{"compound": "Hg5ZnS3Se3", "space_group": "P3m1", "system": "Sb substituting for S (site 3 of 3), 1 in 9", "method": "HSE", "ΔE_sub [eV]": 2.02}
{"compound": "(11-20) Rb3OI surface", "space_group": "No. 194", "system": "slab thickness = 11.6 Å", "method": "HSEsol+SOC", "computed lowest direct bandgap [eV]": 1.551}